monoclinic HfO2, S_O–N_O complex, charge 0, spin 1/2, on the O site with 4 Hf at a mean 2.20 Å and the O site with 3 Hf at a mean 2.08 Å, about C1 symmetry, nucleus: Hf with 6 O at 2.04 to 2.27 Å and 1 S at 2.43 Å, 4.15 Å from the atom with the most spin
functional: DD-PBE0 on HSE06 geometries
remark: this charge is never the stable one
net unpaired spin inside the atomic Voronoi polyhedron: 0.011 electrons